First-principles data

N on O's site near the interface of amorphous SiO2 on amorphous InGaZnO4, 1.3 Å into the amorphous InGaZnO4 from interface 1, at a site bonded to 1 Ga + 2 In by DFT-r2SCAN (remark: one site in one model; shallow levels aren't counted; includes a wider rearrangement of the stack; a lower state of another sort isn't counted; a more oxidized form may be more stable) → most stable defect charge state with the Fermi energy at the amorphous InGaZnO4 valence-band edge 5 e, charge state of lowest formation energy at the conduction band minimum of amorphous InGaZnO4 -1 e